At the r²SCAN level, L21 GaMnCo2 shows a phonon free energy F_ph(50 K) of 40 meV per atom, a phonon free energy F_ph(100 K) of 38 meV per atom, a phonon free energy F_ph(200 K) of 26 meV per atom, a phonon free energy F_ph(298 K) of 3 meV per atom, a phonon free energy F_ph(600 K) of -108 meV per atom and a phonon free energy F_ph(1000 K) of -314 meV per atom.